When the reaction O-Sn(tBu)(NMe2)2* + NH3 → O-Sn(tBu)(NH2)(NMe2)* + HNMe2 (co-reactant's ligand exchange; following O-H* + Sn(tBu)(NMe2)3 → O-Sn(tBu)(NMe2)2* + HNMe2; the grafted Sn is bonded to one O of the surface) on α-cristobalite SiO2(101) at a hydroxyl coverage of 4.9 nm⁻² (one OH per silanol Si) (in-plane supercell area of 1.63 nm²) is calculated with transition-state theory on HSE06-D3(BJ)//r²SCAN+rVV10 with a CCSD(T) cluster correction (remark: r2SCAN+rVV10 missed its lab check on barriers; a lower path may exist), the log10 of the reaction rate per free site (s⁻¹) from the gas phase at 1 Torr and 100 °C is -4.2, the log10 of the reaction rate per free site (s⁻¹) from the gas phase at 1 Torr and 200 °C is -2.9, the log10 of the reaction rate per free site (s⁻¹) from the gas phase at 1 Torr and 300 °C is -2.1, the log10 of the reaction rate per free site (s⁻¹) from the gas phase at 1 Torr and 400 °C is -1.5, the log10(kf/s⁻¹) at 100 °C starting from the adsorbed pre-reaction complex is -1.8 and the log10(kf/s⁻¹) at 200 °C starting from the adsorbed pre-reaction complex is 1.0.
When the reaction Si2Cl6(g) → Si2Cl5* + Cl* (dissociative adsorption) at neighbouring atoms of two dimers in one row (bare Si and bare Si) on otherwise H-passivated Si(001)-2×1 surface (A = 2.36 nm² per surface cell) is calculated with transition-state theory on r²SCAN+rVV10 (remark: this method missed its lab check on barriers), the log10 of the reaction rate per free site in s⁻¹ from the gas at 1 Torr and 400 °C is 1.3, the log10 of the reaction rate per free site in s⁻¹ from the gas at 1 Torr and 600 °C is 1.1, the log10 of the reaction rate per free site in s⁻¹ from the gas at 1 Torr and 800 °C is 1.0, the log10 of the reaction rate per free site in s⁻¹ from the gas at 1 Torr and 1000 °C is 0.9, the lg(k/s⁻¹), adsorbed state → TS, at 400 °C is 10.0 and the lg(k/s⁻¹), adsorbed state → TS, at 600 °C is 10.5.
When the etch step (*Ge)2(*GeH)Ge(OH) + HF(g) → (*Ge)(*GeH)GeF(OH) + *GeH (HF breaking the Ge-Ge back bond) on Ge(100)-(2×1), with one H on each dimer atom (1.28 nm² cell) is calculated with transition-state theory on HSE06-D3(BJ)//r²SCAN+rVV10 (remark: r2SCAN+rVV10 missed its lab check on barriers), the log10 of the reaction rate per free site in s⁻¹ from the gas phase at 1 Torr and 25 °C is -19.8, the log10 of the reaction rate per free site in s⁻¹ from the gas phase at 1 Torr and 250 °C is -10.3, the log10 of the reaction rate per free site in s⁻¹ from the gas phase at 1 Torr and 600 °C is -5.1, the log₁₀[k(25 °C)/s⁻¹] for reaction from the adsorbed complex is -19.1, the log₁₀[k(250 °C)/s⁻¹] for reaction from the adsorbed complex is -5.6 and the log₁₀[k(600 °C)/s⁻¹] for reaction from the adsorbed complex is 1.6.
We ran transition-state theory on rev-vdW-DF2//r²SCAN+rVV10 on the reaction N-Zr(C5H5)(NMe2)2* + N2H4 → N-Zr(C5H5)(NMe2)(NHNH2)* + HNMe2 (co-reactant's ligand exchange; following N-H* + ZrCp(NMe2)3 → N-Zr(C5H5)(NMe2)2* + HNMe2; the grafted Zr is bonded to one NH of the surface) on β-Si3N4(0001) (NH2: 6.0/nm², NH: 6.0/nm²) (in-plane supercell area of 1.50 nm²) (remark: r2SCAN+rVV10 missed its lab check on barriers) and found that its log10 of the reaction rate per free site (s⁻¹) from the gas phase at 1 Torr and 100 °C is -2.4, its log10 of the reaction rate per free site (s⁻¹) from the gas phase at 1 Torr and 200 °C is -1.6, its log10 of the reaction rate per free site (s⁻¹) from the gas phase at 1 Torr and 300 °C is -1.0, its log10 of the reaction rate per free site (s⁻¹) from the gas phase at 1 Torr and 400 °C is -0.5, its log10(kf/s⁻¹) at 100 °C starting from the adsorbed pre-reaction complex is 2.4 and its log10(kf/s⁻¹) at 200 °C starting from the adsorbed pre-reaction complex is 4.4.